r2SCAN+rVV10 predicts that the band of the C-H stretch of CH2 bonded to C and N (the higher in wavenumber of 2 such; one mode per cell) at the reacting site before the step O-Hf(NEtMe)(OH)2* + H2O → O-Hf(OH)3* + HNEtMe (earlier: Hf(NEtMe)4 binds at O-H and loses NEtMe as HNEtMe, then H2O replaces the grafted group's NEtMe with OH, releasing HNEtMe (twice)) on α-cristobalite SiO2(101) surface with 4.9 single silanol groups per nm² (supercell cross-section 1.6 nm²) (remark: such values missed their lab check in r2SCAN+rVV10) has a harmonic wavenumber of 3047 cm-1, an anharmonic wavenumber (Morse estimate) of 2916 cm-1 and a harmonic wavenumber with D in place of H of 2254 cm-1.

PBEsol at r2SCAN's lattice predicts that a carbon-for-oxygen substitution paired with a vacancy on the oxygen sublattice (CO–VO) in orthorhombic hafnia (HfO2) (space group Pca21) (charge -4, at a 3-fold site of O, C1 symmetry, local vibrational mode: the only one, mainly a stretch of Hf-C) (remark: its lab check passed, but had no case like this) has a harmonic wavenumber of 829 cm-1.